{"formula": "InGaZnO4 in a low-density amorphous state at 5.53 g/cm³", "case": "O atom (bonded to 4 In; 3.01 Å from the defect) at interstitial H (charge +1; as a hydroxyl; nearest metals Zn at 2.5 Å, In at 2.6 Å, In at 2.6 Å, In at 2.7 Å and Ga at 2.9 Å)", "xc": "HSE06 on r2SCAN geometries", "remark": "such values missed their lab check; a learned potential made the glass", "C_Q(¹⁷O) [MHz]": 2.36}